The B–vacancy complex in zirconium (#194) (B coordination: 6 Zr, incl. E_f(vacancy), B source: B2H6, H2 released) was studied in PBEsol on rescaled r²SCAN geometries (remark: not checked against measurements; a site further from the vacancy may bind it more), where its E_sol (no ZPE) equals 1.83 eV and its energy of dissolution (r2SCAN ZPVE included) equals 1.49 eV.
Within optB86b-vdW on r²SCAN geometries, Ca on Nb's site in NbC (Fm-3m) (rich limits set by the pure elements or spontaneous vacancies, ignoring other compounds) (remark: not checked against measurements) is found to have a dissolution energy of Ca from bulk Ca (Nb-rich) of 0.80 eV and a dissolution energy of Ca from bulk Ca (C-rich) of 0.68 eV.
Within r2SCAN, an extra Ir atom in amorphous ZrSiO4 (charge +1, Fermi level at mid-gap, mean over cells' lowest sites) (remark: not checked against measurements; a learned potential made the glass) is found to have a solution energy relative to bulk Ir of 2.76 eV and a solution energy relative to an isolated Ir atom of -4.34 eV.
Within RPBE on r²SCAN geometries, Fe substituting for N (FeN) in Ta4N5 (#87) (most favorable crystallographically distinct site, rich conditions limited only by the pure elements or spontaneous vacancies, no other intermetallics or compounds included) (remark: not checked against measurements) is found to have a dissolution energy of Fe from bulk Fe (Ta-rich) of 1.26 eV and a dissolution energy of Fe from bulk Fe (N-rich) of 2.67 eV.
Within r²SCAN+rVV10 on r²SCAN geometries, In interstitial in a-La2O3 (charge state +2, EF at midgap, averaged over the lowest-energy site of each cell) (remark: not checked against measurements; a learned potential made the glass; an electronic state is unsure; the glass settled further in some cells) is found to have a solution energy relative to bulk In of -0.06 eV and a solution energy relative to an isolated In atom of -2.70 eV.
Sn interstitial in hydrogenated amorphous silicon carbonitride (a-SiCN:H, 21 at.% H) (charge state +1, EF at midgap, averaged over the lowest-energy site of each cell) was studied in r2SCAN (remark: not checked against measurements; the glass is a bond-switching model; the guest binds to a flaw of the glass in some cells; the glass settled further in some cells; charge or spin leaves the guest in some cells), where its solution energy relative to bulk Sn equals 2.36 eV and its solution energy relative to an isolated Sn atom equals -0.77 eV.
S at an interstitial site (S_i) in dinickel silicide (#62) (preferred site, S chemical potential from S2(g)) was studied in RPBE on rescaled r²SCAN geometries (remark: not checked against measurements; the small cell strains the interstitial, raising its energy), where its E_sol (no ZPE) equals 3.62 eV and its energy of dissolution (r2SCAN ZPVE included) equals 3.66 eV.
Within PBEsol on rescaled r²SCAN geometries, C bound to the Hf vacancy in hafnium diboride (#191) (C in a 3B shell, host B pushed off the lattice, vacancy formation included, source CH4, product H2, removed Hf as the pure element) (remark: not checked against measurements) is found to have an E_sol (no ZPE) of 9.90 eV and an energy of dissolution (r2SCAN ZPVE included) of 9.36 eV.
The F–vacancy complex in columbium (#229) (F adjacent to 5 Nb, relative to the vacancy-free host and F2 gas) was studied in r²SCAN+rVV10 on rescaled r²SCAN geometries (remark: not checked against measurements), where its E_sol (no ZPE) equals -1.12 eV and its energy of dissolution (r2SCAN ZPVE included) equals -1.11 eV.
Interstitial Be in Ti5Si3 (P63/mcm) was studied in PBEsol on r²SCAN geometries (remark: not checked against measurements), where its solution energy of Be relative to bulk Be equals 0.74 eV.
C at an interstitial site (C_i) in trimolybdenum silicide (#223) (minimum-energy position, 1 Si and 1 Mo around C, diamond as the C reservoir) was studied in RPBE on rescaled r²SCAN geometries (remark: not checked against measurements), where its E_sol (no ZPE) equals 3.35 eV.
Within PBEsol on r²SCAN geometries, Sc substituting for Rh (ScRh) in rhodium aluminide (#221) (chemical potentials bounded by the elemental phases or spontaneous vacancy formation, competing compounds not considered) (remark: not checked against measurements; may not be converged with the cell's size) is found to have a dissolution energy of Sc from bulk Sc (Rh-rich) of 2.38 eV and a dissolution energy of Sc from bulk Sc (Al-rich) of 0.44 eV.
Pd interstitial in a-Ru37Ta37N26 (atom relaxed after insertion at the largest voids, unweighted mean over sites) was studied in r2SCAN (remark: not checked against measurements; a learned potential made the glass), where its solution energy relative to bulk Pd equals 0.86 eV.
Zn interstitial in a-HfO2 (charge 0 e, most stable site in each amorphous cell, cell-averaged) was studied in DD-PBE0 on r²SCAN geometries (remark: not checked against measurements; a learned potential made the glass; the glass settled further in some cells), where its solution energy relative to an isolated Zn atom equals 0.73 eV.
Within RPBE on r²SCAN geometries, Re substituting for Al (ReAl) in Mo3Al (#223) (chemical potentials bounded by the elemental phases or spontaneous vacancy formation, competing compounds not considered) (remark: not checked against measurements) is found to have a dissolution energy of Re from bulk Re (Mo-rich) of 0.56 eV and a dissolution energy of Re from bulk Re (Al-rich) of 1.48 eV.
Rh at an interstitial site (Rh_i) in tantalum disilicide (#180) was studied in PBEsol on r²SCAN geometries (remark: not checked against measurements), where its solution energy of Rh relative to bulk Rh equals 2.29 eV.